First-principles data

| Formula | Space group | System | Method | Remark | Total energy with respect to the P4/nbm structure [meV per atom] |
|---|---|---|---|---|---|
| tetragonal ordered Zr0.5Ti0.5S2 | #125 | started as Pban | r2SCAN+rVV10 | - | 0.000 |
| orthorhombic ordered Hf0.5Zr0.5O2 | #50 | - | SCAN | doubtful: it includes the strain energy of another functional's geometry | -21.39 |